Formula, Space group, System, Method, Remark, Q with thermal equilibrium vacancies [eV], Q at fixed vacancy concentration [eV]
W, Pm-3n, "vacancy-mediated Be diffusion, replacing tungsten, with a tungsten-site vacancy as its partner", RPBE on r2SCAN geometries, the same calculation in r2SCAN missed its lab check on differences between solutes, 5.81, 2.34